We ran HSE06@PBE on a nanosheet of ordered GeTe0.5Se0.5 (uniaxial ε = -1% along the shortest lattice translation) and found that its conduction band minimum below the vacuum level is 3.30 eV. When a nanosheet of WAsBr is calculated with LDA, the vacuum work function is 4.67 eV. When NiPt2Ru in P4/mmm, No. 123 (uniaxial [110] strain of -3.6%, laterally clamped) is calculated with PBE, the N(E) within ~0.2 eV of E_F is 1.536 states/eV per atom, the total energy per atom referenced to zero strain is 29.80 meV/atom and the σ (uniaxial, tension positive) is -20.08 GPa. We ran PBEsol on δ-tantalum nitride in Fm-3m, No. 225 and found that its formation enthalpy is -1.09 eV atom⁻¹. In the lab, TaN (phase not stated) shows a formation enthalpy of -58.2 kcal/mol (298 K).